Calculated properties

monoclinic Au6Ba3CdMg3Zn2 in C2 was studied in SG4, where its density of electronic states g(E) within roughly 0.4 eV on either side of the Fermi level equals 0.472 states/eV per atom.
Within r2SCAN, the (110) face of tetragonal BeCN2 in I-42d (13.6 Å thick film) is found to have an EA of 2.1 eV.
The (10-10) face of hexagonal CoGaY in P-62m (6.0 Å thick film) was studied in SOGGA (remark: doubtful: it includes the strain energy of another functional's geometry), where its surface energy per unit area equals 1.7 J/m^2.
Within PBEsol, the (010) face of monoclinic In3S6Sb in P2_1/m (7.7 Å thick film) is found to have an ionization potential (IP) of 6.2 eV.